Computed values

Task: estimate the r²SCAN with HSE06 band edges result for an O-site vacancy (VO) in Sr$_{2}$MgTeO$_{6}$ [No. 12] (site 8j at 0.02 0.26 0.28) (remark: further charges may be stable).
Answer: (+/2+) thermodynamic transition level above the valence band edge 2.03 eV, (+/2+) thermodynamic transition level below the conduction band edge 2.55 eV, (0/+) thermodynamic transition level above the valence band edge 2.26 eV and (0/+) thermodynamic transition level below the conduction band edge 2.32 eV